Crystal	Symmetry	System	Method	Remark	a$_{iso}$(¹¹B) [MHz]	Axial part b of the boron-11 hyperfine tensor (where A∥ = a + 2b) [MHz]
BN	F-43m	B-site Ni, charge 0, spin 3/2, about Td symmetry, nucleus: B with 4 N at 1.56 Å, 3.61 Å from the atom with the most spin, mean of 6 alike	DFT-HSE06	in a test radical the isotropic part was over 25% off the all-electron value	-0.14	0.48